DFT results

Compound  Space group  Theory  Result
ordered Hf0.5Zr0.5Ge  R-3m  PET-MAD-S 1.6 (machine-learned potential)  ΔH_f -0.7 eV per atom
PtHfSe2Te2  C2/m  rVV10  a 6.748 angstrom; b lattice parameter 3.890 angstrom; lattice parameter c 11.97 angstrom; density ρ 8.316 g/cm^3; ⟨d_NN⟩ 2.742 angstrom; average distance between Hf and its 6 nearest neighbours 2.898 angstrom